| Compound | System | Theory | Result |
|---|---|---|---|
| initial TS of Ti–N bond breaking in Ti(OH)3–NHTi(OH)3 (cluster model of oxidised TiN_x surface) by H2SO4 in aqueous solution | 3 further explicit waters, etchant at 1 mol/L, its parts already together, a path on which the metal first binds the new group; at this point: Ti-O forms | ωB97M-V/SMD//B3LYP-D4 | Wiberg bond order (WBO) of the forming titanium–oxygen bond 0.04 |
| second transition state in the aqueous cleavage of the Ti-O bond of Ti(OH)3-OTi(OH)3 (a cluster model of TiO2) by NH2OH (by its O) | 3 further explicit waters, etchant at 1 mol/L, a path on which the metal first binds the new group; at this point: Ti-O breaks | ωB97M-V/SMD//B3LYP-D4 | Wiberg index of the scissile Ti–O bond to the leaving group 0.07; IAO charge on the central Ti atom 1.37 e; leaving-oxygen IAO charge -0.73 e |
| intermediate formed during F⁻-induced Ti–O scission of the TiO2 model cluster Ti(OH)3-OTi(OH)3 in water | 4 further explicit waters, etchant at 1 mol/L, a path on which the metal first binds the new group; at this point: with the bond whole and a new group other than water on the metal | ωB97M-V/SMD//B3LYP-D4 | Wiberg index of the scissile Ti–O bond to the leaving group 0.53; IAO charge on the central Ti atom 1.39 e; leaving-oxygen IAO charge -0.76 e; Ti-F WBO (newly formed bond) 0.57 |
| TS1 structure for attack of HCl on TiF3-OTi(OH)3 (a molecular model of TiO2) leading to Ti–O cleavage in water | 3 further explicit waters, etchant at 1 mol/L, its parts already together, a path on which the metal first binds the new group; at this point: Ti-Cl forms | ωB97M-V/SMD//B3LYP-D4 | Wiberg index of the scissile Ti–O bond to the leaving group 0.93; Wiberg bond order (WBO) of the forming titanium–chlorine bond 0.15 |
| third transition state for Ti–O bond cleavage in Ti(OH)F2-OTi(OH)3 (TiO2 cluster model) by H3PO4 in water | 3 further explicit waters, etchant at 1 mol/L, a path on which the metal first binds the new group; at this point: 2 H transfers | ωB97M-V/SMD//B3LYP-D4 | Wiberg index of the scissile Ti–O bond to the leaving group 0.95; IAO charge on the central Ti atom 1.56 e; leaving-oxygen IAO charge -0.75 e |